Computed values

Formula  Space group  Case  Theory  Remark  Result
Y substitution at W paired with a neighbouring H adatom, free-standing 2D 2H-WS2  -  -  dielectric-dependent range-separated hybrid r2SCAN  the same atoms are lower as another defect; such values missed their lab check  transition level ε(+1/0) measured from the VBM 0.35 eV; transition level ε(+1/0) measured down from the CBM 2.58 eV; vacuum-referenced (+1/0) charge transition level -6.08 eV; transition level ε(0/-1) measured from the VBM 1.29 eV; transition level ε(0/-1) measured down from the CBM 1.64 eV; vacuum-referenced (0/-1) charge transition level -5.14 eV
B1 TaC  -  diffusion of the W(Ta)-Vac(Ta) complex, path: the lowest for long-range travel  RPBE  a rival form or path lies close; not checked against measurements  lowest eigenvalue of the saddle-point elastic dipole tensor relative to the orientation-averaged ground state (positive for lattice expansion) 3.8 eV; intermediate principal value of the saddle-point elastic dipole tensor relative to the orientation-averaged ground state (positive = expansive) 11.0 eV; highest principal value of the activation elastic dipole tensor (saddle point minus orientation-averaged ground state, positive for expansion) 34.4 eV
perovskite SrTiO3 with 1 Nd for Sr and 1 Al for Ti in 8 formula units  -  one quasi-random cell, stress-free, space group P1  r2SCAN+rVV10  not checked against measurements  mean bond distance around Al 1.927 angstrom; minimum Al bond distance d_min 1.920 angstrom; effective coordination number (ECN) of aluminum 6; maximum displacement of aluminum atoms from their ideal sites 0.01 angstrom; maximum displacement of oxygen atoms from their ideal sites 0.37 angstrom
the reaction tmeda* → CH3N(CH2)CH2CH2N(CH3)CH3* + H* on Al-terminated NiAl(100)  -  tmeda: tetramethylethylenediamine  rev-vdW-DF2  -  transition-state C–H bond length for the bond being broken 1.50 angstrom; rigid-slab imaginary frequency at the first-order saddle point, given as a positive number 1410 1/cm; net adsorbate charge at the transition state from Bader analysis -1.07 e; ZPE correction to E_a,fwd -0.23 eV
Ti 5-atom cluster on the bare (001) face of tetragonal W2N (β-Mo2N-type)  -  lowest-energy isomer identified, without surface reaction  RPBE  the same calculation in r2SCAN+rVV10 missed its lab check; the intact adatom is only metastable; a larger cell may hold a lower, longer shape; rests on an intact structure that is metastable against reacting with the surface; the surface is metastable, as it has a lower form  energy gain per atom on clustering of isolated adatoms (positive if clustering is favourable) 0.44 eV; energy cost of splitting off one atom as an isolated adatom 0.31 eV
rhombohedral MoS2  -  iron on the molybdenum site  DD-RSH-CAM  less sure for a partly filled d or f shell; a charge may not be stable; this method missed its lab check  transition level ε(-2/-3) measured down from the CBM 0.12 eV
interstitial oxygen in amorphous indium gallium zinc oxide (In:Ga:Zn = 1:4:1)  -  where, in charge state 0, a peroxide bond joins an O lying 1.92 and 1.95 Å from two Ga atoms to an O lying 2.03 Å from Ga and 2.06 Å from Zn  DD-PBE0  a learned potential made the glass; not checked against measurements, and a related check on crystals missed; one site in one model; includes a lasting rearrangement of the glass  transition level ε(0/-2) measured down from the CBM 1.69 eV
bare cubic TaN(100), distorted  -  surface Ta atom (bonded to 5 N, and to F of the adsorbate; 0.5 Å below the adsorbate-free surface's top heavy atom; one of 2 alike) beside reacted CF2 (split into C (on N and Ta) and 2 × F (on Ta)), coverage 0.65 per nm²  r2SCAN on r2SCAN+rVV10 geometries  the thin slab distorts; the surface is metastable, as it has a lower form; other products may be lower  ground-state partial charge on Ta from Bader analysis 2.20 e; Bader charge on core-ionised Ta, counting the hole's positive charge 1.70 e; peak-to-peak variation of the initial-state tantalum 4f7/2 shift among like atoms 0.05 eV
cubic Y2O3  Ia-3  interstitial Hf, in the lowest form on its migration path  r2SCAN meta-GGA  not checked against measurements  ΔV_rel (q = +2, E_F = E_V) 13.6 Å^3; ΔV_rel (q = +2, E_F = E_C) 22.3 Å^3
Nb_4 cluster on α-cristobalite SiO2(101) with 4.9 single silanols per nm²  -  unreacted with the surface  DFT (PBEsol)  the same calculation in r2SCAN+rVV10 missed its lab check; may include a change of the surface itself; rests on an intact structure that is metastable against reacting with the surface; a lower structure may have been missed; the heaped form may be barely stable, or a saddle  E_upright/heaped − E_flat 0.49 eV
CH3C(C)O* → CH3CC* + O* (MnP-type RhSi(011), b < a < c, Si-terminated, precovered with 15.2 Si nm⁻²)  -  cell cross-section 1.58 nm^2  r2SCAN+rVV10//rev-vdW-DF2  the same calculation in rev-vdW-DF2 missed its lab check on clean surfaces' barriers; the surface itself rearranges; the barrier may be too high, as the path starts above the reactants' lowest state  barrier height from the adsorbed reactant to the transition state 1.14 eV
Ni2Si  Pnma  palladium on the silicon site, chemical potentials bounded by the elemental phases or spontaneous vacancy formation, competing compounds not considered  PBEsol on r2SCAN geometries  not checked against measurements  heat of solution of bulk palladium at the Ni-rich limit 0.17 eV; heat of solution of bulk palladium at the Si-rich limit 2.04 eV
α-AlF3  R-3c  barium on the aluminum site  DD-RSH-CAM  this charge state isn't settled  shortest Ba–F bond length, q = +3 2.33 angstrom; off-center displacement of Ba (charge state +3) 1.17 angstrom; shortest Ba–F bond length, q = +1 2.35 angstrom; off-center displacement of Ba (charge state +1) 0.48 angstrom; shortest Ba–F bond length, q = 0 2.32 angstrom; off-center displacement of Ba (charge state 0) 0.74 angstrom
fluorinated α-Al2O3(0001), θ(F) = 10.2 nm⁻²  -  ligand transfer F* + AlCl2(CH3) → Cl* + AlFCl(CH3), which hands Cl to a top Al atom (originally bonded to 2 O and 2 F), 1.37 nm^2 surface supercell  ωB97M-V//r2SCAN+rVV10  not checked against measurements; the starting site has a lower form  pre-reaction adsorption energy, negative for a bound state -1.65 eV; energy of reaction between the separated reactants and the separated products -0.07 eV; ΔE from separated reactants to adsorbed products, prior to desorption -1.40 eV; product desorption energy 1.33 eV
CaMgSi2O6 in non-crystalline form  -  reaction Si-O + NH3 → Si-NH2 + H-O of one molecule with one Si-O bond, at one 1.62 Å bond picked for a low transition state, with the attacked Si bonded to 4 O, and the leaving O to 1 Si, 2 Mg and 1 Ca at angles of 77°, 96° and 147° to the bond  PBE0-D3(BJ) on r2SCAN+rVV10 geometries  a learned potential made the glass; the attacked bond doesn't fully break  calculated E_g(Γ) of the product cell 5.80 eV
In on Al's site near the interface of Al2O3 on As-terminated In0.5Ga0.5As(001)  -  depth 5.1 Å into a-Al2O3 above interface 1, the upper In0.5Ga0.5As(001) face with As termination, bonded to 5 O  HISS  one site in one model; includes a wider rearrangement of the stack; not converged with the cell's size; the same calculation in HSE06 missed its lab check  effective correlation energy U (negative for negative-U behavior), charge state -1 -1.02 eV